Relaxed structures from a DFT study of these cases:
- an O vacancy with added F near the interface of amorphous HfO2 on amorphous Al2O3
- an O vacancy near the interface of amorphous HfO2 on amorphous Al2O3

They can include metastable forms and reference structures, such as a clean host or a free molecule. Learned potentials proposed many of the starting structures, and made any amorphous part.

A periodic cell (Al52FHf40O158, charge +1), relaxed in r2SCAN:
251
Lattice="11 0 0 0 11 0 0 0 23.3476" pbc="T T T"
Al 3.503 7.113 0.017
O 0.736 4.503 0.143
Hf 0.061 6.536 0.241
Hf 1.138 9.473 0.337
Hf 4.652 2.201 0.43
O 2.334 0.144 0.529
O 9.613 3.083 0.492
O 3.877 5.394 0.51
O 6.968 7.182 0.485
Hf 8.127 1.797 0.801
Hf 7.965 8.85 1.049
O 9.867 8.086 1.074
Hf 4.412 9.987 1.055
O 8.495 10.899 1.365
O 7.564 4.957 1.501
O 1.397 7.642 1.469
O 4.354 7.788 1.461
O 0.839 1.911 1.625
Hf 5.591 5.731 1.693
O 6.242 9.759 1.74
O 4.379 1.017 2.005
O 5.081 3.627 1.951
Hf 10.968 3.751 2.113
O 10.227 5.726 2.1
O 0.568 9.937 2.261
O 6.991 1.662 2.605
O 3.154 9.828 2.641
Hf 2.006 0.587 2.731
O 1.597 4.275 2.989
O 3.845 5.875 3.013
Hf 10.697 8.123 2.98
O 8.442 8.97 3.09
O 6.707 6.66 3.249
Hf 8.381 5.359 3.342
Hf 2.98 7.915 3.304
Hf 7.361 10.76 3.292
O 9.477 3.533 3.519
Hf 5.144 2.404 3.573
O 3.233 1.649 4.043
O 1.251 7.03 3.965
O 6.977 3.963 4.141
O 8.947 0.626 4.23
O 4.144 6.526 4.311
O 9.434 6.988 4.294
O 0.921 0.74 4.412
Hf 2.603 4.918 4.519
O 6.082 9.657 4.459
O 4.417 3.972 4.686
Hf 7.479 7.971 4.821
Hf 8.329 2.464 4.918
O 10.975 8.995 4.858
O 3.309 8.708 5.109
O 6.355 1.608 5.177
Hf 10.373 10.804 5.486
O 1.772 3.407 5.57
O 7.562 6.031 5.626
O 8.587 9.483 5.683
Hf 2.282 1.416 5.896
Hf 5.99 4.669 5.899
Hf 0.023 7.149 5.923
Hf 4.753 9.523 6.115
O 9.99 1.952 6.176
O 10.297 5.199 6.168
O 1.763 5.949 6.176
O 4.093 0.481 6.252
O 7.754 3.536 6.564
O 6.468 8.349 6.586
O 1.239 10.89 6.712
F 4.263 5.985 6.767
O 4.885 3.341 7.123
Hf 0.77 4.16 7.17
Hf 5.7 1.459 7.354
Hf 8.584 5.304 7.439
O 1.083 8.159 7.389
O 7.746 0.855 7.518
Hf 7.767 9.751 7.502
O 9.879 10.524 7.539
O 9.485 7.244 7.591
O 1.617 2.348 7.815
O 6.521 5.305 7.869
Hf 2.748 7.044 7.856
O 3.773 8.802 7.92
O 5.8 10.415 7.863
Hf 9.519 1.645 8.143
O 10.028 3.759 8.302
Hf 0.697 9.959 8.4
O 1.482 5.47 8.524
O 4.017 1.054 8.837
Hf 5.163 4.285 8.931
O 6.194 2.466 9.112
O 8.367 9.241 9.342
O 0.003 0.795 9.406
O 4.153 6.067 9.403
O 8.612 5.589 9.471
Hf 4.325 10.089 9.481
Hf 2.279 1.822 9.691
O 3.256 3.681 9.659
O 2.193 10.475 9.721
Hf 9.491 7.449 9.78
O 0.057 8.736 9.939
O 8.954 2.222 10.016
O 2.302 7.429 10.003
O 5.796 8.555 10.061
Hf 2.184 5.313 10.401
O 0.866 3.732 10.518
Hf 9.633 4.096 10.508
O 5.848 10.988 10.62
Hf 5.604 1.929 10.969
O 5.608 4.069 10.959
O 10.659 6.083 10.959
Hf 4.543 7.302 10.987
Hf 7.313 9.642 11.063
Hf 10.205 0.912 11.345
O 3.699 1.653 11.341
O 3.657 9.113 11.321
Hf 1.556 8.987 11.428
O 8.478 7.888 11.465
O 1.293 1.469 11.639
O 8.27 0.332 11.778
O 8.276 4.495 12.011
O 10.2 2.79 12.15
Al 6.556 4.852 12.146
O 3.249 6.007 12.057
O 6.192 6.587 12.062
O 10.979 10.151 12.125
Al 0.908 3.209 12.247
Al 10.792 6.322 12.727
Al 2.742 1.245 12.795
O 6.487 2.105 12.769
O 1.147 7.514 12.847
Al 7.582 7.38 12.974
O 6.953 9.123 13.009
O 0.742 4.843 13.055
O 2.131 10.466 13.235
Al 8.121 1.348 13.364
O 2.254 2.942 13.406
O 9.131 6.351 13.55
O 4.253 0.656 13.685
O 9.843 0.772 13.682
Al 2.754 6.627 13.67
O 6.639 4.638 13.9
Al 0.341 10.691 13.893
Al 8.428 4.569 13.993
O 3.573 8.204 13.998
Al 5.638 1.54 14.248
O 8.649 2.832 14.312
Al 3.595 10.023 14.276
O 4.391 5.873 14.498
O 7.044 0.475 14.566
Al 1.554 4.114 14.696
O 6.787 7.332 14.743
Al 6.862 9.704 14.686
O 0.883 1.216 14.895
Al 10.239 2.141 14.922
Al 4.928 7.54 15.03
Al 5.407 4.623 15.146
O 1.958 5.861 15.109
O 10.832 9.651 15.225
O 10.848 3.854 15.316
O 5.196 9.504 15.294
O 5.231 2.826 15.403
O 8.247 9.177 15.65
O 8.443 5.222 15.801
O 3.057 10.79 15.796
Al 8.225 7.306 15.905
O 2.403 3.205 16.015
Al 2.198 1.341 16.062
O 10 7.086 16.216
O 9.659 1.22 16.325
Al 10.258 5.201 16.448
Al 9.34 10.418 16.365
Al 0.072 8.461 16.512
O 4.327 7.353 16.693
Al 2.276 6.266 16.847
O 5.855 4.894 16.896
Al 4.349 10.302 17.009
Al 5.505 2.411 17.17
O 1.637 7.932 17.177
O 5.293 0.738 17.287
Al 7.645 4.667 17.331
O 7.252 2.852 17.375
O 0.72 5.527 17.398
O 7.374 7.146 17.492
Al 8.517 1.653 17.563
O 10.355 9.689 17.645
O 8.028 10.973 17.622
O 2.465 1.546 17.77
Al 2.529 3.39 17.802
Al 5.633 7.622 17.825
O 9.573 4.371 17.929
O 3.188 5.187 17.934
O 5.542 9.343 18.031
O 2.978 10.069 18.231
O 4.392 3.162 18.418
Al 4.899 4.979 18.462
Al 2.125 8.663 18.714
Al 6.899 10.228 18.707
O 1.152 3.556 18.961
O 9.143 2.033 19.139
Al 0.132 5.062 19.065
O 7.61 5.113 19.082
O 5.337 6.583 19.19
Al 2.66 0.507 19.27
Al 8.029 6.942 19.268
Al 10.676 10.364 19.25
O 9.755 6.84 19.503
O 7.662 8.815 19.501
O 0.832 0.625 19.56
Al 8.8 3.812 19.576
O 0.674 8.978 19.69
O 3.033 7.9 19.995
O 6.687 0.413 20.084
O 1.097 6.215 20.088
Al 0.957 2.303 20.188
O 2.714 1.999 20.301
O 5.326 4.422 20.273
Al 3.942 3.212 20.407
O 9.418 10.751 20.395
Al 8.253 1.26 20.521
O 10.238 4.204 20.54
Al 0.002 7.556 20.477
O 3.718 10.636 20.583
O 7.803 3.019 20.841
Al 2.679 6.306 20.859
Al 5.743 6.062 20.966
O 7.303 6.93 21.026
Al 5.26 0.277 21.246
O 2.97 4.536 21.191
Al 7.232 8.681 21.198
Al 3.955 8.895 21.168
O 5.03 2.213 21.419
O 5.651 9.354 21.47
Al 6.355 3.438 21.643
O 4.371 6.957 21.73
O 0.441 2.402 21.9
O 0.114 8.088 22.188
Al 9.488 10.603 22.151
O 8.453 1.008 22.297
Al 10.359 3.856 22.335
O 6.378 5.044 22.411
O 8.359 9.263 22.415
O 2.018 6.395 22.584
O 9.47 5.532 22.691
O 3.129 8.904 22.862
O 0.048 10.923 22.851
O 5.081 0.317 23.021
Al 2.524 4.543 22.967
Al 7.803 5.736 23.203
Al 1.286 1.527 23.254
O 6.58 2.66 23.289
O 2.786 2.771 23.271

A periodic cell (Al52FHf40O158, charge +1), relaxed in r2SCAN:
251
Lattice="11 0 0 0 11 0 0 0 23.3476" pbc="T T T"
O 0.699 4.511 0.105
Hf 10.99 6.528 0.219
Hf 1.15 9.494 0.285
Hf 4.63 2.244 0.439
O 2.34 0.164 0.459
O 9.593 3.064 0.51
O 3.852 5.385 0.493
O 6.883 7.195 0.547
Hf 8.087 1.781 0.782
Hf 4.401 10.008 1.002
O 9.731 8.015 1.071
Hf 7.872 8.88 1.054
O 1.309 7.675 1.434
O 4.298 7.771 1.406
O 8.461 10.9 1.377
O 7.446 4.951 1.55
O 0.85 1.9 1.601
O 6.175 9.785 1.815
Hf 5.398 5.767 1.878
O 4.291 1.036 1.996
O 4.997 3.657 2.018
O 10.168 5.635 2.044
Hf 10.963 3.728 2.092
O 0.534 9.978 2.201
O 6.904 1.639 2.521
O 3.111 9.825 2.543
Hf 2.062 0.627 2.689
O 1.65 4.29 2.871
Hf 10.582 8.236 2.913
Hf 2.874 7.867 3.112
O 8.39 8.982 3.107
Hf 8.385 5.313 3.299
O 3.878 6.141 3.313
O 6.668 6.611 3.334
Hf 7.318 10.808 3.389
Hf 5.188 2.408 3.598
O 9.515 3.523 3.56
O 1.124 7.047 3.84
O 3.241 1.748 4.034
O 9.005 0.591 4.218
O 6.992 3.909 4.186
O 9.42 6.965 4.211
O 0.995 0.736 4.406
Hf 2.666 4.836 4.421
O 6.077 9.62 4.527
O 4.465 4.008 4.705
Hf 7.456 7.888 4.769
O 10.901 9.047 4.821
O 3.217 8.571 4.922
O 6.521 1.412 5.045
Hf 8.379 2.457 4.971
O 1.661 3.421 5.523
Hf 10.451 10.873 5.472
O 7.663 6.016 5.686
Hf 0.27 7.192 5.708
O 8.395 9.353 5.796
Hf 2.319 1.463 5.901
Hf 6.022 4.716 5.931
O 1.954 5.997 6.013
Hf 4.589 9.489 5.963
O 5.757 7.734 6.118
O 4.132 0.473 6.156
O 10.056 1.897 6.184
O 4.885 6.587 6.33
O 10.389 5.537 6.467
O 7.963 3.581 6.581
O 1.333 10.895 6.715
O 5.222 3.116 6.974
Hf 0.836 4.198 7.215
F 3.688 4.883 7.324
O 1.113 8.067 7.334
Hf 5.791 1.254 7.39
Hf 8.561 5.37 7.509
O 9.982 10.448 7.499
O 7.828 0.794 7.632
Hf 7.996 9.627 7.703
O 5.942 10.106 7.655
O 1.722 2.384 7.799
Hf 2.948 6.892 7.759
O 3.722 8.786 7.828
O 6.523 5.206 7.943
O 8.789 7.593 7.936
Hf 9.596 1.639 8.172
O 10.131 3.716 8.3
Hf 0.793 9.849 8.36
O 1.516 5.543 8.516
O 4.036 0.886 8.71
Hf 5.091 4.14 8.855
O 6.144 2.35 9.128
O 0.085 0.775 9.384
O 4.216 6.028 9.41
Hf 4.366 9.973 9.438
O 8.721 5.573 9.515
O 8.61 9.605 9.647
Hf 2.323 1.708 9.658
O 3.233 3.609 9.728
O 2.24 10.404 9.726
Hf 9.464 7.512 9.911
O 0.135 8.683 9.927
O 9.002 2.209 10.023
O 2.413 7.428 10.036
O 5.875 8.507 10.033
Hf 2.214 5.322 10.398
O 0.841 3.796 10.542
Hf 9.688 4.088 10.538
O 5.874 10.971 10.498
O 5.651 4.019 10.915
Hf 5.672 1.895 11.02
O 10.663 6.121 11.019
Hf 4.587 7.261 10.99
Hf 7.304 9.698 11.149
Hf 10.205 0.871 11.335
O 3.758 1.548 11.283
O 3.743 9.103 11.322
Hf 1.617 8.96 11.422
O 8.411 7.896 11.525
O 1.337 1.462 11.59
O 8.226 0.41 11.846
O 8.307 4.463 12.038
Al 6.575 4.803 12.135
O 3.279 5.978 12.064
O 6.202 6.542 12.088
O 0.004 10.133 12.119
O 10.242 2.731 12.169
Al 0.942 3.19 12.234
Al 2.78 1.224 12.757
O 6.498 2.141 12.833
Al 10.819 6.315 12.773
O 1.189 7.502 12.868
Al 7.549 7.364 13.027
O 0.749 4.816 13.081
O 6.929 9.127 13.076
O 2.159 10.461 13.225
Al 8.141 1.369 13.417
O 2.297 2.921 13.381
O 9.136 6.351 13.577
O 4.295 0.64 13.658
O 9.847 0.743 13.711
Al 2.779 6.62 13.672
O 6.646 4.62 13.906
Al 0.357 10.681 13.892
Al 8.437 4.57 14.006
O 3.602 8.202 13.993
Al 5.643 1.543 14.279
O 8.681 2.839 14.341
Al 3.621 10.022 14.273
O 4.4 5.862 14.505
O 7.053 0.494 14.619
Al 1.567 4.113 14.686
Al 6.865 9.729 14.737
O 6.783 7.304 14.774
O 0.904 1.215 14.878
Al 10.271 2.137 14.927
Al 4.932 7.527 15.039
O 1.97 5.861 15.108
Al 5.415 4.611 15.154
O 10.848 9.647 15.228
O 10.87 3.848 15.336
O 5.199 9.505 15.328
O 5.227 2.809 15.441
O 8.254 9.175 15.67
O 8.446 5.22 15.814
O 3.093 10.824 15.784
Al 8.23 7.3 15.918
Al 2.209 1.356 16.048
O 2.418 3.209 16.002
O 10.001 7.083 16.221
O 9.698 1.228 16.342
Al 9.35 10.428 16.369
Al 10.265 5.198 16.452
Al 0.069 8.458 16.514
O 4.302 7.339 16.69
Al 2.289 6.276 16.843
O 5.856 4.897 16.9
Al 4.341 10.306 17.021
Al 5.517 2.393 17.204
O 1.634 7.938 17.172
Al 7.641 4.682 17.345
O 5.33 0.711 17.366
O 7.26 2.86 17.395
O 0.726 5.535 17.395
O 7.363 7.15 17.494
O 8.034 0 17.611
Al 8.546 1.675 17.566
O 10.354 9.686 17.648
O 2.458 1.555 17.759
Al 2.518 3.398 17.793
Al 5.616 7.614 17.817
O 9.575 4.386 17.942
O 3.178 5.183 17.937
O 5.509 9.328 18.037
O 2.954 10.085 18.219
O 4.379 3.152 18.409
Al 4.888 4.971 18.456
Al 2.106 8.678 18.704
Al 6.85 10.281 18.664
O 1.135 3.56 18.951
O 9.163 2.047 19.148
Al 0.126 5.069 19.057
O 7.607 5.133 19.095
O 5.316 6.577 19.171
Al 2.642 0.522 19.261
Al 8.016 6.984 19.263
Al 10.66 10.37 19.251
O 0.815 0.634 19.546
O 9.738 6.885 19.492
O 7.638 8.874 19.469
Al 8.792 3.83 19.585
O 0.672 8.998 19.702
O 3.027 7.912 19.969
O 6.671 0.435 20.077
O 1.079 6.236 20.072
Al 0.928 2.31 20.176
O 5.305 4.42 20.247
O 2.687 2.009 20.301
Al 3.92 3.22 20.4
O 9.406 10.755 20.4
Al 8.246 1.263 20.51
O 10.224 4.24 20.547
Al 10.985 7.574 20.471
O 3.714 10.658 20.566
O 7.796 3.015 20.835
Al 2.668 6.313 20.826
Al 5.757 6.065 20.928
O 7.273 6.992 20.985
Al 3.95 8.914 21.13
Al 5.248 0.309 21.244
O 2.945 4.547 21.169
Al 7.21 8.731 21.164
O 5.01 2.229 21.416
O 5.629 9.387 21.491
Al 6.344 3.452 21.624
O 4.368 6.953 21.68
O 0.399 2.406 21.884
O 0.067 8.101 22.19
Al 9.46 10.6 22.155
O 8.417 1.005 22.288
Al 10.306 3.86 22.334
O 6.398 5.062 22.335
O 8.31 9.281 22.424
O 2 6.411 22.562
O 9.383 5.522 22.719
O 3.123 8.906 22.817
O 0.029 10.928 22.83
Al 2.489 4.559 22.942
O 5.105 0.367 23.029
Al 1.276 1.539 23.217
O 2.767 2.789 23.247
O 6.549 2.71 23.293
Al 7.711 5.734 23.285
Al 3.525 7.093 23.282

A periodic cell (Al52FHf40O158, charge +2, net moment 1 μB), relaxed in HSE06:
251
Lattice="11 0 0 0 11 0 0 0 23.3476" pbc="T T T"
O 0.734 4.492 0.129
Hf 0.008 6.51 0.195
Hf 1.17 9.456 0.257
Hf 4.688 2.315 0.432
O 2.41 0.125 0.541
O 9.668 3.043 0.507
O 3.76 5.434 0.479
O 7.092 7.241 0.647
Hf 8.146 1.824 0.806
Hf 4.519 10.01 0.934
O 1.742 7.528 1.08
Hf 8.048 8.928 1.089
O 4.38 7.839 1.233
O 10.043 8.195 1.153
O 8.562 10.97 1.519
O 7.468 4.956 1.552
O 0.994 1.898 1.689
Hf 5.345 5.818 1.805
O 6.296 9.813 1.809
O 4.377 1.149 1.987
O 5.053 3.768 1.98
O 10.176 5.615 2.002
Hf 0.032 3.716 2.099
O 0.998 9.67 2.331
O 7.035 1.76 2.646
Hf 2.393 0.703 2.748
O 3.504 9.898 2.693
Hf 2.806 7.986 2.776
O 1.621 4.379 2.979
Hf 10.64 8.26 3.149
O 3.845 6.33 3.215
O 8.424 8.99 3.175
Hf 8.428 5.242 3.268
Hf 7.378 10.886 3.376
O 9.504 3.457 3.503
O 6.611 6.422 3.485
Hf 5.287 2.678 3.696
O 1.212 7.108 3.667
O 3.504 1.838 4.145
O 9.412 6.915 4.189
O 1.292 0.809 4.428
O 7.058 3.985 4.39
O 8.957 0.531 4.498
Hf 2.496 5.208 4.463
O 4.455 4.337 4.619
Hf 7.449 7.897 4.727
O 6.374 9.716 4.788
O 3.077 8.653 4.918
O 10.791 9.115 4.957
Hf 8.396 2.482 5.064
O 6.451 1.568 5.179
Hf 10.791 0.086 5.482
O 1.907 3.545 5.54
Hf 5.826 5.462 5.646
O 3.065 7.504 5.551
O 7.758 6.067 5.803
O 5.62 7.486 5.767
O 4.182 0.231 6.098
Hf 2.638 1.652 6.094
O 1.346 6.036 6.1
Hf 10.495 7.169 6.122
O 10.276 2.046 6.165
O 10.075 5.099 6.165
O 8.572 8.581 6.216
Hf 4.785 9.329 6.179
O 1.418 0.023 6.828
F 3.888 5.632 6.847
O 8.126 3.172 6.914
O 4.372 2.82 6.998
Hf 0.68 4.137 7.031
Hf 5.651 1.266 7.238
O 0.895 8.226 7.36
O 9.921 10.622 7.408
Hf 8.461 5.097 7.539
O 7.731 0.821 7.568
O 6.312 4.997 7.554
Hf 8.002 9.836 7.598
O 5.939 10.074 7.659
O 1.639 2.431 7.821
Hf 2.463 7.035 7.824
O 9.588 6.935 7.89
O 3.734 8.713 7.903
Hf 9.437 1.813 8.097
O 10.089 3.807 8.427
O 1.557 5.297 8.431
Hf 0.654 9.991 8.418
O 3.904 0.771 8.674
Hf 4.887 4.068 8.681
O 6 2.385 8.952
O 0.012 0.829 9.374
O 4.146 5.925 9.421
O 8.39 9.22 9.387
Hf 4.28 9.93 9.526
Hf 2.239 1.676 9.635
O 8.41 5.477 9.571
O 3.203 3.522 9.715
O 2.14 10.359 9.784
O 2.105 7.311 9.872
Hf 9.45 7.334 9.907
O 10.974 8.738 9.946
O 8.901 2.183 10.013
O 5.799 8.475 10.065
Hf 2.186 5.243 10.349
O 5.882 10.951 10.43
O 0.812 3.774 10.571
Hf 9.612 4.049 10.558
O 5.634 3.991 10.817
Hf 5.612 1.895 10.901
O 10.559 6.044 11.029
Hf 4.63 7.117 10.969
Hf 7.277 9.609 11.104
O 3.727 1.47 11.244
O 3.614 8.902 11.245
Hf 10.203 0.859 11.33
Hf 1.498 8.9 11.403
O 8.412 7.878 11.53
O 1.304 1.443 11.589
O 8.257 0.282 11.782
O 3.203 6 12.018
O 10.196 2.708 12.14
O 8.278 4.409 12.075
Al 6.553 4.711 12.096
O 6.212 6.466 12.06
O 10.989 10.125 12.133
Al 0.902 3.165 12.247
Al 2.754 1.194 12.741
O 6.476 2.079 12.715
Al 10.763 6.257 12.797
O 1.11 7.455 12.85
Al 7.534 7.315 13.016
O 6.847 9.073 13.015
O 0.697 4.776 13.097
O 2.137 10.444 13.227
Al 8.125 1.319 13.357
O 2.265 2.889 13.374
O 4.271 0.621 13.63
O 9.093 6.308 13.579
O 9.836 0.734 13.681
Al 2.744 6.612 13.655
O 6.595 4.564 13.88
Al 0.343 10.669 13.903
Al 8.385 4.522 14.011
O 3.557 8.189 14
Al 5.63 1.529 14.206
O 8.633 2.788 14.317
Al 3.596 10.011 14.273
O 7.02 0.453 14.534
O 4.386 5.851 14.472
Al 1.532 4.086 14.69
Al 6.835 9.688 14.686
O 6.768 7.291 14.756
O 0.87 1.193 14.899
Al 10.226 2.106 14.926
Al 4.903 7.513 15.028
Al 5.384 4.589 15.14
O 1.962 5.833 15.083
O 10.818 9.627 15.224
O 10.831 3.809 15.328
O 5.179 9.482 15.307
O 5.223 2.771 15.412
O 8.227 9.163 15.637
O 8.428 5.182 15.816
O 3.104 10.837 15.775
Al 8.207 7.294 15.918
Al 2.199 1.35 16.041
O 2.407 3.196 15.993
O 9.976 7.061 16.219
O 9.65 1.196 16.332
Al 10.247 5.174 16.44
Al 9.323 10.4 16.37
Al 0.048 8.437 16.508
O 4.297 7.306 16.682
Al 2.291 6.25 16.82
O 5.848 4.873 16.883
Al 4.342 10.309 17.013
O 1.616 7.907 17.148
Al 5.521 2.376 17.181
Al 7.628 4.658 17.343
O 0.741 5.473 17.34
O 5.344 0.697 17.407
O 7.256 2.845 17.376
O 7.345 7.153 17.494
Al 8.517 1.644 17.572
O 10.35 9.677 17.642
O 8.021 10.967 17.624
O 2.502 1.548 17.746
Al 2.543 3.384 17.782
Al 5.602 7.608 17.811
O 3.193 5.167 17.925
O 9.607 4.381 17.957
O 5.494 9.318 18.023
O 2.943 10.07 18.188
O 4.412 3.154 18.416
Al 4.908 4.968 18.45
Al 2.103 8.658 18.671
Al 6.817 10.283 18.674
O 1.18 3.516 18.952
Al 0.171 5.002 19.006
O 9.121 2.051 19.147
O 7.621 5.122 19.082
Al 2.683 0.503 19.237
O 5.328 6.569 19.175
Al 10.689 10.371 19.236
Al 7.978 6.987 19.281
O 0.856 0.625 19.547
O 9.684 6.933 19.534
O 7.574 8.874 19.51
Al 8.822 3.839 19.592
O 0.687 8.994 19.688
O 1.092 6.251 19.922
O 3.057 7.904 19.91
O 6.696 0.432 20.11
Al 1.01 2.286 20.201
O 2.76 1.972 20.294
O 5.366 4.423 20.262
Al 3.984 3.198 20.365
Al 10.997 7.557 20.433
O 9.447 10.777 20.399
Al 8.26 1.276 20.536
O 10.282 4.214 20.544
O 3.795 10.639 20.516
Al 2.674 6.285 20.712
O 7.863 3.047 20.898
Al 5.719 6.084 20.963
O 7.25 6.989 21.032
O 2.983 4.518 21.087
Al 3.97 8.891 21.102
Al 7.215 8.734 21.216
Al 5.276 0.319 21.254
O 5.064 2.256 21.433
Al 6.385 3.494 21.635
O 5.633 9.379 21.603
O 4.312 6.961 21.675
O 0.481 2.383 21.913
Al 9.524 10.618 22.134
O 0.066 8.079 22.162
O 8.458 0.995 22.326
Al 10.365 3.829 22.327
O 6.356 5.099 22.413
O 1.919 6.312 22.368
O 8.369 9.303 22.451
O 9.416 5.513 22.712
O 3.064 8.955 22.72
Al 2.492 4.551 22.853
O 0.052 10.938 22.912
O 5.173 0.427 23.036
O 2.812 2.795 23.231
Al 1.356 1.537 23.288
O 6.618 2.739 23.311
Al 7.748 5.736 23.294
Al 3.315 7.125 23.252
